We ran r2SCAN+rVV10 on a disordered solid solution of CdSn0.9Si0.1As2 (No. 122) and found that its average first-neighbour Sn–As interatomic distance is 2.61 angstrom and its average first-neighbour Si–As interatomic distance is 2.38 angstrom.
We ran r2SCAN+U on a disordered solid solution of CaVCrO4 (No. 14) and found that its average first-neighbour V–O interatomic distance is 2.04 angstrom and its average first-neighbour Cr–O interatomic distance is 2.02 angstrom.